First-principles data

formula  system  functional  remark  result
gas-phase reaction TiF4(OH2) → TiF4 + H2O  -  ωB97M(2)//PBE0-D3(BJ)  not checked against measurements  bond dissociation enthalpy at 298 K 46.9 kJ/mol
gas-phase reaction SiH3(NHMe) → SiH3 + NHMe  -  r²SCAN-D4//PBE0-D3(BJ)  not checked against measurements  bond dissociation enthalpy at 298 K 365.6 kJ/mol
gas-phase reaction Zn(CH2SiMe3)Cl → ZnCl + CH2SiMe3  -  CCSD(T)//PBE0-D3(BJ)  the same calculation in ωB97M-V missed its lab check  bond dissociation enthalpy at 298 K 334.8 kJ/mol
gas-phase reaction YF → Y + F  -  PBE0-D3(BJ)  not checked against measurements  bond dissociation enthalpy at 298 K 652.3 kJ/mol; reaction entropy change at 298 K, 1 bar 105 J/(mol K)
gas-phase reaction PH2(OH) → PH2 + OH  -  ωB97M-V//PBE0-D3(BJ)  not checked against measurements  bond dissociation enthalpy at 298 K 375.9 kJ/mol; reaction Gibbs free energy at 298 K and 1 bar 333 kJ/mol; reaction Gibbs free energy at 500 K and 1 bar 303 kJ/mol; reaction Gibbs free energy at 700 K and 1 bar 273 kJ/mol
the gas-phase reaction GeMe3F → GeMe2F + Me  -  ωB97M(2)//PBE0-D3(BJ)  -  bond dissociation enthalpy at 298 K 348.0 kJ/mol
gas-phase reaction PbBr3 → PbBr2 + Br  -  CCSD(T)//PBE0-D3(BJ)  -  bond dissociation enthalpy at 298 K 69.6 kJ/mol
gas-phase reaction TeH(SiH3) → TeH + SiH3  -  ωB97M(2)//PBE0-D3(BJ)  spin-orbit coupling is treated only roughly  bond dissociation enthalpy at 298 K 264.7 kJ/mol
gas-phase reaction Se(CF3)Cl → SeCl + CF3  -  ωB97M(2)//PBE0-D3(BJ)  -  bond dissociation enthalpy at 298 K 250.7 kJ/mol
gas-phase reaction GeF4(NH3) → GeF4 + NH3  -  ωB97M(2)//PBE0-D3(BJ)  not checked against measurements  bond dissociation enthalpy at 298 K 67.5 kJ/mol
the gas-phase reaction ZrF(NMe2)3 → Zr(NMe2)3 + F  -  ωB97M(2)//PBE0-D3(BJ)  not checked against measurements  bond dissociation enthalpy at 298 K 658.5 kJ/mol
gas-phase reaction In(hmds)3 → In(hmds)2 + hmds  hmds: bis(trimethylsilyl)amido  ωB97M-V//PBE0-D3(BJ)  not checked against measurements  bond dissociation enthalpy at 298 K 357.4 kJ/mol; reaction Gibbs free energy at 298 K and 1 bar 276 kJ/mol; reaction Gibbs free energy at 500 K and 1 bar 220 kJ/mol; reaction Gibbs free energy at 700 K and 1 bar 165 kJ/mol